compound  case  method  remark  result
α-cristobalite SiO<sub>2</sub> (101) with silanol number α<sub>OH</sub> = 4.9 nm⁻² (single silanols)  N atom (in C6H18N3Sn; bonded to 2 C and Sn) of the adsorbed product of the step O-H* + Sn(NMe2)4 → O-Sn(NMe2)3* + HNMe2, surface coverage 0.61 nm⁻²  r²SCAN ΔSCF on r²SCAN+rVV10 geometries  not checked against measurements; the product may have lower forms  core-level N 1s binding-energy shift (relative to N bonded to 2 C and Sn in gaseous Sn(NMe2)4) 0.82 eV; initial-state part of the N 1s shift (relative to N bonded to 2 C and Sn in gaseous Sn(NMe2)4) 1.32 eV; final-state (screening) part of the N 1s shift (relative to N bonded to 2 C and Sn in gaseous Sn(NMe2)4) -0.50 eV
clean W(110) surface  N atom (bonded to 2 C and Hf) of intact adsorbed Hf(NMe2)4, surface coverage 0.88 nm⁻²  RPBE ΔSCF on r²SCAN+rVV10 geometries  not checked against measurements; at best metastable, as a reacted form is lower; the hole is probably overscreened in this small cell; a charge-transfer final state, so the main line may lie higher  core-level N 1s binding-energy shift (relative to N bonded to 2 C and Hf in gaseous Hf(NMe2)4, after adding the adsorbate-free surface's work function) 0.00 eV
amorphous InGaZnO<sub>4</sub> surface at a coverage of 6.9 OH per nm²  N atom (in C11H24N3Zr; bonded to 2 C and Zr, and to Ga of the surface) of reacted ZrCp(NMe2)3 (turned into C11H24N3Zr (with H from the slab, on Ga and O)), surface coverage 0.86 nm⁻²  r²SCAN ΔSCF on r²SCAN+rVV10 geometries  not checked against measurements; one small patch, and a learned potential made the glass; the surface is metastable, as it has a lower form; other products may be lower  core-level N 1s binding-energy shift (relative to N bonded to 2 C and Zr in gaseous ZrCp(NMe2)3) 0.76 eV; initial-state part of the N 1s shift (relative to N bonded to 2 C and Zr in gaseous ZrCp(NMe2)3) 1.60 eV; final-state (screening) part of the N 1s shift (relative to N bonded to 2 C and Zr in gaseous ZrCp(NMe2)3) -0.84 eV
wurtzite AlN  O dopant on a N site paired with an interstitial H atom, charge 0, atom: N with 4 Al at 1.85 to 1.91 Å, 2.3 Å from the defect  PBEsol ΔSCF on r²SCAN geometries  such values missed their lab check  core-level N 1s binding-energy shift (relative to the perfect crystal) -0.32 eV
bare NiAl(110)  N atom (bonded to 2 C and Si) of intact adsorbed SiH2(NMe2)2, coverage 1.08 per nm²  r²SCAN ΔSCF on r²SCAN+rVV10 geometries  not checked against measurements; the hole is probably overscreened in this small cell  core-level N 1s binding-energy shift (relative to N bonded to 2 C and Si in gaseous SiH2(NMe2)2, after adding the adsorbate-free surface's work function) -0.30 eV; final-state (screening) part of the N 1s shift (relative to N bonded to 2 C and Si in gaseous SiH2(NMe2)2, after adding the adsorbate-free surface's work function) -2.19 eV
Si<sub>3</sub>N<sub>4</sub> on the polar planes of GaN  N atom (bonded to 1 H at 1.03 Å, 2 Si at 1.83 to 1.88 Å and 1 Ga at 1.99 Å; 3.0 Å from the defect's centre; 1.0 Å into the amorphous Si3N4 from the interface at the Ga face (0001) of GaN) at an N vacancy (charge -1; 3.7 Å into the amorphous Si3N4 from the interface at the Ga face (0001) of GaN) in a stack  PBEsol ΔSCF on HSE06 geometries  atoms' shifts narrowly missed their lab check; one small model of the interface; includes a wider rearrangement of the stack; atoms move off their sites  core-level N 1s binding-energy shift (relative to the same atom without the defect) -0.50 eV; initial-state part of the N 1s shift (relative to the same atom without the defect) -0.48 eV; final-state (screening) part of the N 1s shift (relative to the same atom without the defect) -0.02 eV
clean (10-10)-oriented GaN surface  N atom (in C6H18HfN3; bonded to 2 C and Hf) of the adsorbed product of the step Hf(NMe2)4 → Hf(NMe2)3* + NMe2*, surface coverage 1.01 nm⁻²  HSE06 ΔSCF on r²SCAN+rVV10 geometries  not checked against measurements; the product may have lower forms  core-level N 1s binding-energy shift (relative to N bonded to 2 C and Hf in gaseous Hf(NMe2)4) 0.31 eV
hydroxylated m-HfO<sub>2</sub>(-111) with terminal and bridging OH coverages of 2.3 and 2.3 nm⁻²  N atom (in C6H18HfN3; bonded to 2 C and Hf, and to Hf of the surface; one of 2 alike) of reacted Hf(NMe2)4 (split into C6H18HfN3 (on Hf and O) and C2H7N (with H from the slab, with no bond to the surface)), surface coverage 0.76 nm⁻²  HSE06 ΔSCF on r²SCAN+rVV10 geometries  not checked against measurements; other products may be lower  core-level N 1s binding-energy shift (relative to N bonded to 2 C and Hf in gaseous Hf(NMe2)4) 0.16 eV